Computed values

According to evGW0@r2SCAN, Si$_{Ge}$ in Mg$_{3}$ZnGe$_{2}$O$_{8}$ in R-3m, No. 166 (1 out of 4) has a calculated widest gap near the Fermi level of 5.843 eV and a calculated gap between filled and empty levels of 5.843 eV.
According to HSE, N substituting for O in K3FeO2 in P41212 (1 in 8) (remark: doubtful) has a calculated widest gap near the Fermi level of 1.528 eV.